Computed values

non-crystalline Ge5Si2S3; r2SCAN with HSE06's shift (remark: a learned potential made the glass); refractive index at 1550 nm: 3.703
non-crystalline Si0.467C0.533:H (8 at.% H, 2.507 g/cm3); r2SCAN+rVV10 (remark: a learned potential made the glass); Young's modulus: 233 GPa; mean bond length: 1.917 Å; formation energy: 0.161 eV/atom; pressure: -11 GPa
non-crystalline Hf34.4Ba4.7O36N25; DFT-r2SCAN (remark: a learned potential made the glass); static dielectric constant: 23.3
non-crystalline Hf29.5Si6.6Al2.7O30.6N30.6; DFT-r2SCAN (remark: a learned potential made the glass); static dielectric constant: 20.1
non-crystalline Zn-Ge-W-O (cation ratio Zn:Ge:W = 55:30:15); r2SCAN with HSE06's shift (remark: a learned potential made the glass); calculated Tauc gap: 3.89 eV; refractive index at 633 nm: 1.897
non-crystalline Si36.4O45.2N18.4; r2SCAN+rVV10 (remark: a learned potential made the glass); density: 2.420 g/cm³; Young's modulus: 108 GPa; mean coordination of the cations: 3.97; mean bond length: 1.663 Å; formation energy: -2.28 eV/atom
non-crystalline germanium-antimony-selenium (24 at.% Ge, 46 at.% Sb and 30 at.% Se); r2SCAN+rVV10 (remark: a learned potential made the glass); density: 5.488 g/cm³; Young's modulus: 31.0 GPa; mean coordination: 2.98; mean bond length: 2.665 Å; formation energy: -0.00568 eV/atom
amorphous Si51B49 oxynitride with 26% N; DFT-r2SCAN (remark: a learned potential made the glass); static dielectric constant: 4.11
amorphous W50B38Co12; DFT-r2SCAN (remark: a learned potential made the glass); density: 14.84 g/cm³; mean coordination: 11.4; mean bond length: 2.534 Å; formation energy: 0.0149 eV/atom
non-crystalline Si0.533N0.467:H (25 at.% H, 2.564 g/cm3); r2SCAN with HSE06's shift (remark: a learned potential made the glass; this method failed a lab check: refractive index); refractive index at 633 nm: 2.156
non-crystalline SiB6C9.667 (3.066 g/cm3); r2SCAN+rVV10 (remark: a learned potential made the glass); Young's modulus: 508 GPa; mean coordination: 4.33; mean bond length: 1.656 Å; formation energy: 0.498 eV/atom; pressure: 18 GPa
amorphous Al44Si32Mg24 oxide; r2SCAN+rVV10 (remark: a learned potential made the glass); density: 2.836 g/cm³; Young's modulus: 118 GPa; mean coordination of the cations: 4.43; mean bond length: 1.817 Å; formation energy: -3.08 eV/atom
amorphous Si85Al15 oxide; DFT-HSE06 (remark: a learned potential made the glass); calculated gap with tail states: 6.17 eV
non-crystalline Si-Al-Y-O (cation ratio Si:Al:Y = 59:29:12); a learned potential; density: 2.693 g/cm³; number density: 71.04 atoms/nm³; mean coordination of the cations: 4.352
amorphous Zr50Ti30La20 oxide; r2SCAN+rVV10 (remark: a learned potential made the glass); density: 5.304 g/cm³; Young's modulus: 112 GPa; mean coordination of the cations: 6.39; mean bond length: 2.176 Å; formation energy: -3.60 eV/atom
amorphous Ge59Ta31Zr5Te5 oxide; DFT-r2SCAN (remark: a learned potential made the glass); static dielectric constant: 10.6
non-crystalline germanium-silicon-tellurium-selenium (29 at.% Ge, 20 at.% Si, 27 at.% Te and 24 at.% Se); r2SCAN with HSE06's shift (remark: a learned potential made the glass; this method failed a lab check: Tauc gap, between like materials); calculated Tauc gap: 0.954 eV
non-crystalline Mg-Si-Ti-O (cation ratio Mg:Si:Ti = 50:43:7); DFT-r2SCAN (remark: a learned potential made the glass); calculated gap with tail states: 3.30 eV
non-crystalline Ta-La-O (cation ratio Ta:La = 62:38); r2SCAN with HSE06's shift (remark: a learned potential made the glass); calculated Tauc gap: 4.96 eV; refractive index at 633 nm: 2.082
non-crystalline germanium-antimony-tellurium-selenium (20 at.% Ge, 12 at.% Sb, 18 at.% Te and 50 at.% Se); DFT-r2SCAN (remark: a learned potential made the glass); static dielectric constant: 16.0
non-crystalline Si29B7.7O50.6N12.7; r2SCAN+rVV10 (remark: a learned potential made the glass); density: 2.271 g/cm³; Young's modulus: 78.2 GPa; mean coordination of the cations: 3.78; mean bond length: 1.608 Å; formation energy: -2.44 eV/atom
non-crystalline Ta-Al-Y-O (cation ratio Ta:Al:Y = 45:35:20); DFT-r2SCAN (remark: a learned potential made the glass); calculated gap with tail states: 3.85 eV
non-crystalline GeTeSe2; r2SCAN with HSE06's shift (remark: a learned potential made the glass); refractive index at 1550 nm: 2.930
non-crystalline Si20.1Al10Y10O38.9N20.9; r2SCAN+rVV10 (remark: a learned potential made the glass); density: 3.536 g/cm³; Young's modulus: 131 GPa; mean coordination of the cations: 4.68; mean bond length: 1.952 Å; formation energy: -2.55 eV/atom
non-crystalline Si19.8B17.5O56.4N6.3; DFT-r2SCAN (remark: a learned potential made the glass); static dielectric constant: 3.92
non-crystalline Ba-B-Si-O (cation ratio Ba:B:Si = 38:31:31); r2SCAN+rVV10 (remark: a learned potential made the glass); density: 3.855 g/cm³; Young's modulus: 47.3 GPa; mean coordination of the cations: 5.11; mean bond length: 2.248 Å; formation energy: -3.01 eV/atom
non-crystalline Si38.5O30.8N30.8; r2SCAN with HSE06's shift (remark: a learned potential made the glass); calculated Tauc gap: 5.05 eV; refractive index at 633 nm: 1.756
non-crystalline IGO (In:Ga = 58:42); r2SCAN+rVV10 (remark: a learned potential made the glass); density: 6.256 g/cm³; Young's modulus: 113 GPa; mean coordination of the cations: 5.17; mean bond length: 2.056 Å; formation energy: -1.88 eV/atom
non-crystalline germanium-antimony-selenium (42 at.% Ge, 26 at.% Sb and 32 at.% Se); r2SCAN with HSE06's shift (remark: a learned potential made the glass; this method failed a lab check: Tauc gap, between like materials); calculated Tauc gap: 0.374 eV
non-crystalline tungsten-zirconium-nitrogen (59 at.% W, 26 at.% Zr and 15 at.% N); DFT-r2SCAN (remark: a learned potential made the glass); density: 13.48 g/cm³; mean coordination: 11.5; mean bond length: 2.869 Å; formation energy: -0.0772 eV/atom
amorphous Ca70Cu30; DFT-r2SCAN (remark: a learned potential made the glass); density: 2.446 g/cm³; mean coordination: 11.7; mean bond length: 3.518 Å; formation energy: 0.0111 eV/atom
amorphous Ca68Ti20Fe12; DFT-r2SCAN (remark: a learned potential made the glass); density: 2.108 g/cm³; mean coordination: 12.1; mean bond length: 3.575 Å; formation energy: 0.169 eV/atom